DFT results

Calculations on Mo₂Ca₉O₉ (#139) with DFT (r2SCAN) yield a computed bandgap energy of 0.37 eV.

With hybrid DFT (HSE06), we obtain for Ag5CuV2O8 (P1) a computed bandgap energy of 1.72 eV.

Calculations on Au₅AgCu₆ (#12) with DFT (r2SCAN) yield a computed bandgap energy of 0.00 eV.

Calculations on CsZn2AlTe4 (C2221) with HSEsol yield a computed bandgap energy of 1.92 eV.